First-principles data

Within r2SCAN, Au₄SnO₄ (space group P4₂/n, No. 86) is found to have a shear modulus of 5 GPa and a Young modulus of 15 GPa.
Within r²SCAN+rVV10, NaInS₂ (space group R3̄m, No. 166) is found to have a shear modulus of 35 GPa and a Young modulus of 86 GPa.